Simulation summary

- Eu2MgNbO6 (space group P21/c): r²SCAN formation energy per atom -3.23 eV/atom
- ScAu2Zn2 (space group #11): r²SCAN formation energy per atom -0.50 eV/atom
- NaCaHoH6 (space group P-6): r²SCAN formation energy per atom -0.63 eV/atom
- AsSAt (space group #14): r²SCAN+rVV10 formation energy per atom -0.14 eV/atom